Computed values

monoclinic TmLuCl6 in C2/c was studied in HSE06 (remark: 4f levels left out), where its calculated lowest direct bandgap equals 6.42 eV. Within PBE0, Lu<sub>3</sub>YO<sub>6</sub> in R-3 is found to have a calculated lowest direct bandgap of 6.18 eV, a density of 8.25 g/cm³ and an E<sub>hull</sub> (compound itself excluded from the hull) of 45 meV/atom. Ir<sub>2</sub>TlAs<sub>2</sub> in I4/mmm (face: (0 0 1)) was studied in r2SCAN, where its weighted surface energy of the Wulff shape equals 0.35 J m-2, its surface area fraction of the dominant form on the equilibrium crystal shape equals 65 %, its equilibrium morphology flatness equals 5.77, its elongation ratio of the Wulff shape equals 1, its equilibrium morphology sphericity equals 0.58 and its formation energy E<sub>f</sub> of 5 nm NPs equals -0.153 eV/atom. SnSi<sub>9</sub> in Imm2 was studied in the study of doping limits (r2SCAN, against HSE06's band edges), where its p-type pinning level E<sub>pin</sub> − E<sub>VBM</sub> equals -0.95 eV and its E<sub>C</sub> − E<sub>F</sub> at the n-type doping limit equals -0.86 eV. Within r2SCAN, Pd15Se2 in P4mm (remark: the magnetic order is undecided) is found to have a maximum on-site magnetic moment of 0.45 μ_B, a magnetisation μ<sub>0M</sub> of 0.15 T, an absolute DOS spin polarization at E<sub>F</sub> of 41 % and an energy gain of the FM state over the most stable alternative spin configuration of 0.0 meV per magnetic atom. Within r2SCAN, CaMg<sub>2</sub>MoO<sub>6</sub> in R3 is found to have an electronic contribution to the dielectric constant from r2SCAN of 4.40. AcNiGe in I4<sub>1</sub>md was studied in r2SCAN, where its B<sub>0</sub> equals 85 GPa. Within r2SCAN+rVV10, Nb<sub>4</sub>MoTe<sub>4</sub> in I4/m is found to have a net magnetization of 0.00 Bohr magnetons per atom. Cs<sub>2</sub>SiAsP in C2/m was studied in r2SCAN+rVV10, where its enthalpy of formation equals -0.64 eV/atom. Within derived from HSE06, and from the study of a defect (r2SCAN, against HSE06's band edges), Be on Al's site in CsRbTlAlS4 in C2 is found to have an impurity acceptor level depth, measured from the closest band edge of 1.45 eV. Within r2SCAN+rVV10, CsLi<sub>2</sub>Bi in P6<sub>3</sub>/mmc is found to have a density of 4.41 g/cm³, an E<sub>hull</sub> (compound itself excluded from the hull) of 8 meV/atom and an E<sub>coh</sub> per atom of 2.25 eV/atom. A (10-10) slab of Pd<sub>3</sub>Cu<sub>2</sub>Au<sub>4</sub>Sn in R-3m was studied in r2SCAN+rVV10, where its surface energy per unit area equals 1.54 J m-2. A (11-1) slab of Pb<sub>3</sub>CdRu<sub>4</sub>O<sub>14</sub> in C2 was studied in r2SCAN, where its surface energy per unit area equals 0.88 J m-2. Ba4Ga6O13 in I-43m was studied in HSE06, where its calculated lowest direct bandgap equals 4.02 eV. A (011) slab of Mg<sub>3</sub>Ni<sub>4</sub>P<sub>4</sub> in Immm (NM calculation) was studied in r2SCAN, where its surface energy per unit area equals 1.16 J m-2. K<sub>3</sub>W<sub>4</sub>O<sub>12</sub> in Im-3m was studied in r2SCAN (remark: with most of the surface rearranged), where its equilibrium morphology flatness equals 1 and its elongation ratio of the Wulff shape equals 1. La<sub>6</sub>GeTe<sub>7</sub> in R3 was studied in r2SCAN+rVV10, where its net magnetization equals 0.00 Bohr magnetons per atom. Within HSE06, Sr2CaONF in Pnma is found to have a net magnetization of 0.00 Bohr magnetons per atom. Zn<sub>2</sub>SI<sub>2</sub> in P3m1 was studied in HSE06, where its calculated lowest direct bandgap equals 1.07 eV. WMn<sub>3</sub>Si<sub>4</sub> in R3 was studied in r2SCAN, where its net magnetization equals 0.90 Bohr magnetons per atom. Li<sub>3</sub>Ti<sub>3</sub>V<sub>5</sub>Co<sub>8</sub>Si<sub>8</sub> in R3m was studied in r2SCAN, where its enthalpy of formation equals -0.56 eV/atom. Within r2SCAN, the (01-11) surface of Zr4Mn3Fe3CoRu in P3m1 is found to have a surface energy per unit area of 2.22 J m-2. Co<sub>3</sub>GeSi<sub>5</sub> in P-3m1 was studied in r2SCAN, where its B<sub>0</sub> equals 183 GPa. CsCl-type CsBr in Pm-3m was studied in HSE06, where its calculated band gap E<sub>g</sub> equals 5.78 eV. Measurements on it find a band gap of 7.3 eV (CsCl type, mostly low-temperature values).